At the r2SCAN+rVV10 level, Al-doped monoclinic Hf$_{0.5}$Zr$_{0.5}$O$_2$ (P21/c) with Al on 6.25% of cation sites and charge-compensating vacancies on 1.56% of O sites (coherent with the (001) plane of the polar phase at +1% biaxial strain, in its own most stable orientation, one SQS supercell (Hf$_{15}$Zr$_{15}$Al$_2$O$_{63}$)) shows a mean bond distance of Hf to its bonded neighbours of 2.115 Å.